First-principles data

Q: What does r²SCAN + one-dimensional multiphonon theory with HSE06 coupling give for O on N's site in h-BN (P63/mmc) (net spin 0 μB at charge +1 and 1 μB at charge 0) (remark: other routes probably dominate; such values missed their lab check badly, and real capture can be far faster)?
A: The direct multiphonon capture cross-section at 300 K (hole capture at charge 0) is 2.4e-24 cm².

Task: estimate the DD-r²SCAN + one-dimensional multiphonon theory with HSE06 coupling result for an O vacancy defect complexed with a La-for-Zr substitution in ordered Hf0.5Zr0.5O2 (Pc, No. 7) (O site, 1 Hf + 2 Zr neighbours at a mean 2.11 Å, net moment 0 μB at charge -1 and 1 μB at charge -2) (remark: one charge is never the lowest (negative U); such values missed their lab check badly, and real capture can be far faster).
Answer: direct multiphonon capture cross-section at 300 K (electron capture at charge -1) 4.8e-17 cm²

Task: estimate the HISS + one-dimensional multiphonon theory with HSE06 coupling result for an O vacancy defect complexed with a Cu-for-Zn substitution in wurtzite ZnO (P63mc, No. 186) (overall spin moment 1 μB when the defect charge is +2, 0 μB when it is +1) (remark: from an extrapolated curve; such values missed their lab check badly, and real capture can be far faster).
Answer: direct multiphonon capture cross-section at 300 K (hole capture at charge +1) 4.8e-22 cm²

Task: estimate the HISS + one-dimensional multiphonon theory with HSE06 coupling result for a Ga vacancy defect complexed with a Ca-for-Ga substitution in wurtzite GaN (P63mc, No. 186) (overall spin moment 2 μB when the defect charge is -2, 1 μB when it is -3) (remark: one charge is never the lowest (negative U); the pair isn't bound at some charges; from an extrapolated curve; other routes probably dominate; such values missed their lab check badly, and real capture can be far faster).
Answer: direct multiphonon capture cross-section at 300 K (hole capture at charge -3) 3.7e-23 cm²